First-principles data

With harmonic transition-state theory on optB88-vdW//rev-vdW-DF2, we obtain for the reaction AlH3(N(CH3)3)* → AlH2(N(CH3)3)* + H* on Ir(111) precovered with 11.6 Al per nm² (1.03 nm² cell) (remark: the same calculation in rev-vdW-DF2 missed its lab check on clean surfaces' barriers; the surface itself rearranges; the search may have missed a lower arrangement of the layer; no saddle, as the path falls straight to the products; may be too fast, as any rise to the separated fragments isn't counted) a log10 of the reaction probability per collision from the gas (300 °C) of 0.0.
With hybrid DFT (HSE06), we obtain for an O vacancy with added 2 H near the interface of amorphous Al2O3 on amorphous InGaZn4O7 (6.4 Å into the amorphous InGaZn4O7 from interface 1) (remark: one site in one model; this method missed its lab check) an isotropic In-115 hyperfine coupling of the atom with the most spin (charge state +1) of 3831.3 MHz.